Simulation summary

Compound, Symmetry, Case, Functional, Nitrogen-14 hyperfine interaction tensor eigenvalue closest to zero [MHz], Nitrogen-14 hyperfine interaction tensor eigenvalue with the middle absolute value [MHz], Principal ¹⁴N hyperfine coupling constant of largest magnitude [MHz], Core-polarization contribution to the ¹⁴N isotropic hyperfine coupling constant [MHz]
wurtzite AlN, P63mc, "Au on Al's site, charge +2, spin 1, about C3v symmetry, nucleus: N with 3 Al at 1.89 to 1.92 Å and 1 Au at 2.09 Å, with the most spin, mean of 3 alike", HSE06, -1.98, -6.26, 22.6, -10.8